## ordered Ga$_{0.8}$Al$_{0.2}$P [I-4m2], at 1.5 GPa
HSE06 hybrid DFT results
remark: doubtful
RI at 193 nm: 2.103

## LiBa$_4$Nb$_3$O$_{12}$ [Im-3m]
DFT (PBEsol) results
RI at 193 nm: 2.059
extinction coefficient k at 193 nm: 0.528
long-wavelength refractive index n$_∞$ averaged over polarisation directions: 2.300
optical birefringence (extraordinary minus ordinary): 0.000

## SrPd$_3$Au$_2$ [P6/mmm]
r2SCAN meta-GGA results
remark: doubtful: two programs disagree under PBEsol
RI at 193 nm: 1.232

## orthorhombic germanium(II) telluride, at 2 GPa
r2SCAN+rVV10 results
RI at 193 nm: 1.774
extinction coefficient k at 193 nm: 1.616
observed: GeTe (R3m) at ambient pressure: refractive index 6